Calculated properties

crystal; functional; remark; result
orthorhombic K₂Se₃(010)/cubic NaCl(100) heterostructure; r2SCAN+rVV10 with HSE06 band edges; -; "valence band offset of K₂Se₃ with respect to NaCl 2.99 eV; conduction band offset of K₂Se₃ with respect to NaCl -2.21 eV"
Sb₃W on an amorphous HfSiO₄ substrate; r2SCAN with HSE06 band edges; "a learned potential made the glass; doubtful"; φBp 4.12 eV